Computed values

Crystal	Symmetry	Functional	Remark	Energy of formation [eV/atom]	lab value
Al2Au	I4/mcm	GGA-PBEsol	-	-0.25	Al2Au (Fm-3m): formation enthalpy -30.2 kcal/mol, or -0.437 eV/atom (298 K)
AlCuAgRh	F-43m, No. 216	SevenNet-0 (machine-learned potential)	-	-0.27	-
MoReNa2O6	R-3, No. 148	rSCAN	doubtful: it includes the strain energy of another functional's geometry	-2.04	-
HfSe2	P63/mmc, No. 194	rev-vdW-DF2	-	-1.20	-